Computed values

compound & functional & remark & inverse interface capacitance (electronic response only) [m²/F] & added EOT (electronic response only) [angstrom] \\
\hline
CaZrO$_{3}$(010) [Pnma] on top of CoSi$_{2}$(110) [Fm$\bar{3}$m] & r2SCAN+rVV10 & carriers leaked into the film; an idealized interface; this method failed its lab check & -1.7 & -0.6 \\
P-3m1 La2O3(0001) on Im-3m Mo(111) & r2SCAN+rVV10 & an idealized interface; this method failed its lab check & -1.5 & -0.5 \\
LaAlO$_{3}$(01$\bar{1}$2) [R$\bar{3}$c] on top of Pt(100) [Fm$\bar{3}$m] & r2SCAN+rVV10 & an idealized interface; this method failed its lab check & 3.1 & 1.1 \\
Ca(OH)$_{2}$(0001) [P$\bar{3}$m1] on top of CoSi$_{2}$(111) [Fm$\bar{3}$m] & r2SCAN+rVV10 & an idealized interface; this method failed its lab check & 4.3 & 1.5 \\
Nb$_{2}$O$_{5}$(100) [C2/c] on top of MoN(11$\bar{2}$0) [P6$_{3}$mc] & r2SCAN+rVV10 & an idealized interface; this method failed its lab check & -2.7 & -0.9 \\
Ca(OH)$_{2}$(0001) [P$\bar{3}$m1] on top of Cu(100) [Fm$\bar{3}$m] & r2SCAN+rVV10 & an idealized interface; this method failed its lab check & -0.4 & -0.1 \\
La$_{2}$Hf$_{2}$O$_{7}$(110) [Fd$\bar{3}$m] on top of Au(111) [Fm$\bar{3}$m] & r2SCAN+rVV10 & an idealized interface; this method failed its lab check & 6.4 & 2.2 \\
ZrO$_{2}$(001) [P4$_{2}$/nmc] on top of MoN(10$\bar{1}$0) [P6$_{3}$mc] & r2SCAN+rVV10 & an idealized interface; this method failed its lab check & -1.0 & -0.3 \\
HfO$_{2}$(110) [Fm$\bar{3}$m] on top of Mo(110) [Im$\bar{3}$m] & r2SCAN+rVV10 & an idealized interface; this method failed its lab check & -1.2 & -0.4 \\
P4/nmm LaOF(001) on Im-3m Fe(100) & r2SCAN+rVV10 & an idealized interface; this method failed its lab check & -0.8 & -0.3 \\
Ta$_{2}$O$_{5}$(111) [C2/c] on top of Fe(110) [Im$\bar{3}$m] & r2SCAN+rVV10 & an idealized interface; this method failed its lab check & -3.5 & -1.2 \\
ZrO$_{2}$(111) [Fm$\bar{3}$m] on top of 1L HfS$_{2}$ & r2SCAN+rVV10 & an idealized interface; this method failed its lab check & 7.0 & 2.4 \\
P-3m1 La2O3(0001) on Fm-3m Au(100) & r2SCAN+rVV10 & an idealized interface; this method failed its lab check & 1.3 & 0.5 \\
AlGaN$_{2}$(010) [Pmc2$_{1}$] on top of Mo(100) [Im$\bar{3}$m] & r2SCAN+rVV10 & an idealized interface; this method failed its lab check & -2.0 & -0.7 \\
HfZrO$_{4}$(001) [P2$_{1}$] on top of NbN(100) [Fm$\bar{3}$m] & r2SCAN+rVV10 & an idealized interface; this method failed its lab check & -1.5 & -0.5 \\
BN(110) [F$\bar{4}$3m] on top of FeCo(110) [Pm$\bar{3}$m] & r2SCAN+rVV10 & an idealized interface; this method failed its lab check & -1.4 & -0.5 \\
BN(0001) [P6$_{3}$/mmc] on top of 1L SnS$_{2}$ & r2SCAN+rVV10 & an idealized interface; this method failed its lab check & 8.0 & 2.8 \\
Pnma YF3(010) on Fm-3m TaC(100) & r2SCAN+rVV10 & an idealized interface; this method failed its lab check & 0.7 & 0.2 \\
SiO$_{2}$(001) [P4$_{1}$2$_{1}$2] on top of Ta(100) [Im$\bar{3}$m] & r2SCAN+rVV10 & an idealized interface; this method failed its lab check & -1.7 & -0.6 \\
HfO$_{2}$(100) [Pca2$_{1}$] on top of Cu(100) [Fm$\bar{3}$m] & r2SCAN+rVV10 & an idealized interface; this method failed its lab check & 0.1 & 0.0 \\
Zr$_{3}$GeO$_{8}$(101) [I$\bar{4}$2m] on top of TiAl(101) [P4/mmm] & r2SCAN+rVV10 & carriers leaked into the film; an idealized interface; this method failed its lab check & -3.7 & -1.3 \\
I41/amd HfSiO4(101) on P63/mmc Co(0001) & r2SCAN+rVV10 & an idealized interface; this method failed its lab check & 0.4 & 0.1 \\
LaLuO$_{3}$(100) [Pnma] on top of Fe(110) [Im$\bar{3}$m] & r2SCAN+rVV10 & an idealized interface; this method failed its lab check & -1.1 & -0.4 \\
La$_{2}$Hf$_{2}$O$_{7}$(110) [Fd$\bar{3}$m] on top of Pd(110) [Fm$\bar{3}$m] & r2SCAN+rVV10 & an idealized interface; this method failed its lab check & 4.0 & 1.4 \\
P4/nmm LaOF(100) on Pm-3m NiAl(110) & r2SCAN+rVV10 & an idealized interface; this method failed its lab check & 0.9 & 0.3 \\
CaZrO$_{3}$(100) [Pnma] on top of 1L WS$_{2}$ & r2SCAN+rVV10 & an idealized interface; this method failed its lab check & 8.2 & 2.8 \\
HfZrO$_{4}$(102) [P2$_{1}$] on top of Ti(0001) [P6$_{3}$/mmc], which rearranged & r2SCAN+rVV10 & an idealized interface; this method failed its lab check & -3.5 & -1.2 \\
LaOCl(001) [P4/nmm] on top of WC(10$\bar{1}$0) [P$\bar{6}$m2] & r2SCAN+rVV10 & an idealized interface; this method failed its lab check & 5.7 & 2.0 \\